DFT results

formula  symmetry  system  functional  result
NiSi  Pnma  free-standing 0.67 nm thick (010) film, 4 atomic layers, with 3.5 N atoms/nm² adsorbed in an ordered layer on the top face  r²SCAN  optimized spacing between layers 1 and 2, counted from the top surface 1.628 Å; optimized spacing between layers 2 and 3, counted from the top surface 1.672 Å; optimized spacing between layers 3 and 4, counted from the top surface 1.577 Å
CoSi2  Fm-3m  free-standing 0.61 nm thick (111) film, 6 atomic layers, both faces Si-terminated and cut 0.77 Å above the next Co layer  r²SCAN  optimized spacing between layers 1 and 2, counted from the top surface 0.674 Å; optimized spacing between layers 2 and 3, counted from the top surface 0.793 Å; optimized spacing between layers 3 and 4, counted from the top surface 1.497 Å
TiSi₂  Fddd  unsupported 1.24-nm-thick nanosheet with (010) faces, made, with a the shortest axis and c the longest, 18 atomic layers, both faces Si-terminated and cut 0.72 Å above the next Ti layer  r²SCAN  optimized spacing between layers 1 and 2, counted from the top surface 0.596 Å; optimized spacing between layers 2 and 3, counted from the top surface 0.665 Å; optimized spacing between layers 3 and 4, counted from the top surface 0.479 Å
NiSi₂  Fm3̄m  unsupported 0.38-nm-thick nanosheet with (110) faces, made, 2 atomic layers  r²SCAN  optimized spacing between layers 1 and 2, counted from the top surface 1.861 Å